Computed values

## yttrium palladium oxide (Y2Pd2O7) (space group Fd-3m), at 300 kelvin
r2SCAN meta-GGA results
cubic anharmonic force as a percentage of the harmonic force at classical thermal displacements: 13
percent of heat-carrying phonon scattering due to four-phonon processes: 4
percentage contribution of tunneling to thermal conductivity: 3